Simulation summary

Formula	Symmetry	Case	Functional	Remark	Result
Zn₄Rh₂GeSi	P6̄m2	-	DFT-r2SCAN	-	mean density of states in a window of roughly ±0.2 eV centred on E_F 0.179 states/eV per atom
NbCuSe2	P63mc	neutral Cu interstitial, 32-atom cell	DFT-r2SCAN	-	largest displacement of a host atom 0.166 angstrom
TaHf₄SSe₉	P1	neutral missing Hf atom (site 2 of 4), supercell of 30 atoms	HSE06+D3(BJ)	doubtful: the cell, or its vacuum, may be too small for this result	mean density of states in a window of roughly ±0.4 eV centred on E_F 0.048 states/eV per atom
Co₂Sc₅	C2/c	(001) face, slab thickness = 12.6 Å	DFT-PBEsol	-	mean density of states in a window of roughly ±0.2 eV centred on E_F 1.095 states/eV per atom